DFT results

Q: What does MN15-L give for FePdSrAs2 (space group F222, no. 22) (under uniaxial strain of +2.4% in the [001] direction)?
A: The density of states within about 0.4 eV of the Fermi energy is 0.470 states/eV per atom and the largest local magnetic moment (spin contribution) is 3.137 Bohr magnetons.